{"compound": "Y2PdAg", "space_group": "Fm-3m", "method": "r²SCAN", "free-carrier plasma frequency [eV]": 5.51, "vF,rms [×10⁵ m/s]": 5.96, "ρλ [×10⁻¹⁶ Ω m²]": 10.2}
{"compound": "Ba4SrInGa5", "space_group": "P-6m2", "method": "r²SCAN", "free-carrier plasma frequency [eV]": 2.38, "vF,rms [×10⁵ m/s]": 3.74, "ρλ [×10⁻¹⁶ Ω m²]": 36.2, "minimum plasma frequency [eV]": 2.04, "largest principal value of ωp [eV]": 2.53, "figure of merit ρλ along the optimal transport axis [×10⁻¹⁶ Ω m²]": 30.8}
{"compound": "Mg5Rh2Ir", "space_group": "I4/mmm", "method": "r²SCAN", "free-carrier plasma frequency [eV]": 4.43, "vF,rms [×10⁵ m/s]": 5.82, "ρλ [×10⁻¹⁶ Ω m²]": 15.5, "minimum plasma frequency [eV]": 3.92, "largest principal value of ωp [eV]": 5.31, "figure of merit ρλ along the optimal transport axis [×10⁻¹⁶ Ω m²]": 11.2}
{"compound": "V5WAl2", "space_group": "Pbam", "method": "r²SCAN", "free-carrier plasma frequency [eV]": 2.55, "vF,rms [×10⁵ m/s]": 2.22, "ρλ [×10⁻¹⁶ Ω m²]": 18.4, "minimum plasma frequency [eV]": 2.46, "largest principal value of ωp [eV]": 2.64, "figure of merit ρλ along the optimal transport axis [×10⁻¹⁶ Ω m²]": 17.8}